Simulation summary

Within PET-OMat-S (machine-learned potential), tetragonal Au4Li in I4/mmm is found to have a volume of 16.9 A^3/atom.

Within DFT (LDA), Sb2S2Te in R3m (remark: doubtful: it includes the strain energy of another functional's geometry) is found to have a heat of formation of -0.25 eV per atom.

Within DFT (LDA), rhombohedral CsK2Cu3As2 in R-3m is found to have a m_e* of 0.25 m_0.

Within rigid-ion Morse (force field), scheelite zirconium germanate (P = 15 GPa) is found to have a lowest zone-center optical phonon frequency (negative if imaginary) of 174.1 cm-1.